Calculated properties

At the AM05 level, a neutral Ag-on-Al antisite (AgAl) in Ag₅Al in P4/mmm, No. 123 (24-site supercell) shows a near-Fermi-level density of states (DOS, window half-width ≈ 0.4 eV) of 0.295 states/eV per atom.

At the r²SCAN level, a neutral vacant Pt site (VPt) (site 1 of 3) in Sr₂Pt₄PdGa₃ in P-4m2, No. 115 (30-atom host supercell, chemical potentials taken from the elemental phases) shows an energy of formation of 1.85 eV.

At the vdW-DF3-opt1 level, GaB₂P₃ in P3m1, No. 156 shows a theoretical energy gap between occupied and unoccupied states of 0.000 eV.

At the r²SCAN level, the Hf₄TiC₅(1 0 0) surface in I4/m, No. 87 (t_film = 3.6 Å) shows a surface energy γ of 2.62 J/m².

At the GGA-PBEsol level, CrB-type nickel monoboride shows a near-Fermi-level density of states (DOS, window half-width ≈ 0.4 eV) of 0.309 states/eV per atom.

At the GGA-PBEsol level, the TiTaIr₂(1 1 0) surface in P4/mmm, No. 123 (t_film = 4.1 Å) shows a vacuum work function of 4.45 eV.

At the CAM-B3LYP level, Rb3K3Cd6AsP5 in P31m shows a theoretical bandgap of 3.30 eV.

According to PET-OMat-S (machine-learned potential), the hexagonal hafnium diboride(10-11) surface (t_film = 19.2 Å) has a surface energy γ of 2.73 J/m².

At the PET-OMat-S (machine-learned potential) level, Lu5ScHf2N8 in Immm shows a G_VRH of 152.8 GPa, a polycrystalline Young's modulus (Hill) of 365.7 GPa, a highest Γ-point phonon frequency of the simulation cell of 599.9 cm⁻¹, an energy relative to the composition-weighted average of Sc₃HfN₄ and Lu₃HfN₄ in their Cmmm forms of 12.43 meV per atom, a Poisson's ratio ν_H in the Hill approximation of 0.196 and a longitudinal sound speed in the polycrystalline material of 5.958 km/s.

At the r2SCAN+SOC level, the TiZnGa(11-20) surface in P-6m2, No. 187 (t_film = 12.5 Å) shows a near-Fermi-level density of states (DOS, window half-width ≈ 0.2 eV) of 0.515 states/eV per atom.

At the HISS level, Pt substituting for Au in La2AuGe in P4/mmm (1 in 8) (remark: doubtful: it relaxed to a cell whose proportions differ from the given one's by over 8%) shows a near-Fermi-level density of states (DOS, window half-width ≈ 0.4 eV) of 0.560 states/eV per atom.

According to r²SCAN, Sn at the Tl position (SnTl) in PdAgTl₂Cl₆ in Fm-3m, No. 225 (substituted fraction x = 1/8) has a near-Fermi-level density of states (DOS, window half-width ≈ 0.4 eV) of 0.260 states/eV per atom.

At the SevenNet-l3i5 (machine-learned potential) level, SrAu₂Ag₂ in I4/mmm, No. 139 shows a G_VRH of 17.03 GPa, a polycrystalline Young's modulus (Hill) of 47.13 GPa, an elastic constant C11 of 73.85 GPa, an elastic constant C12 of 60.04 GPa, an elastic constant C13 of 59.43 GPa and an elastic constant C33 of 116.8 GPa.

According to r²SCAN, ZrS₂ (zirconium disulphide) in Fd-3m, No. 227 has a longitudinal sound speed in the polycrystalline material of 4.843 km/s, a polycrystalline transverse sound velocity of 2.889 km/s and a θ_D^el of 330.8 K.

According to r²SCAN, the L-Mg₂NF(1 1 0) surface (t_film = 5.9 Å) has an ionisation energy of 3.95 eV.

According to HSE06+BSE, BaRa₃F₈ in Pm-3m, No. 221 has a BSE refractive index at 589 nm of 1.605.